{"compound": "α-cristobalite SiO2(101) surface with 4.9 single silanol groups per nm²", "system": "band of the antisymmetric Si-H stretch of SiH2 bonded to Cl and O (one mode per cell) at the reacting site after the step O-SiMe3* + SiH2Cl2 → O-SiH2Cl* + SiMe3Cl (earlier: SiMe3(NMe2) binds at O-H and loses NMe2 as HNMe2), cell area 1.6 nm²", "method": "PBEsol", "remark": "such values missed their lab check in r2SCAN+rVV10; the product may have lower forms", "wave number (harmonic) [1/cm]": 2199}
{"compound": "Ru2Al3", "space_group": "No. 139", "system": "Na diffusion by exchange with a vacancy, substitutional on the Ru site, paired with a Ru vacancy, chemical potentials limited by the elemental phases or spontaneous vacancy formation, competing compounds neglected", "method": "PBEsol on r²SCAN geometries", "remark": "the same calculation in r2SCAN missed its lab check; an upper bound; diffusion in real samples may be far faster", "Q with thermal equilibrium vacancies (Ru-rich limit) [eV]": 5.05, "Q with thermal equilibrium vacancies (Al-rich limit) [eV]": 3.37}